At the r2SCAN meta-GGA level, C diffusion along the coincidence interface of Mo(110) with β-Si3N4(0001) (matched at 15:2 surface cells, rotated by 19.5°, Si3N4 strained by 3.6% and 1.5%) (remark: this method missed its lab check; an idealized interface; some host atoms leave their sites in the lowest form) shows an energy of the C interstitial relative to the lowest-energy C configuration there of 0.00 eV.